DFT results

formula  system  theory  remark  result
clean (110)-oriented RuAl surface  C atom (in C2H5; bonded to 2 H and C, and to 2 Ru of the surface; one of 2 alike) of reacted GaEt3 (split into C2H5Ga (on Al and Ru) and 2 × C2H5 (on Ru)), adsorbate coverage of 1.00 per nm²  RPBE ΔSCF on r²SCAN+rVV10 geometries  its lab check passed, but had no case like this; other products may be lower  core-level C 1s binding energy (from the Fermi level, calibrated to one measured line) 284.81 eV
dehydrated amorphous SiO2 with strained, exposed Si sites and 1.4 free OH/nm²  C atom (in C6H15O3Si; bonded to 3 H and C; one of 3 alike) of reacted Si(OEt)4 (split into C6H15O3Si (on O) and C2H5O (on Si)), adsorbate coverage of 0.69 per nm²  PBEsol ΔSCF on r²SCAN+rVV10 geometries  its lab check passed, but had no case like this; one small patch, and a learned potential made the glass; the surface is metastable, as it has a lower form; other products may be lower  core-level C 1s binding energy (from the vacuum level of the adsorbate-free surface, calibrated to one measured line) 290.64 eV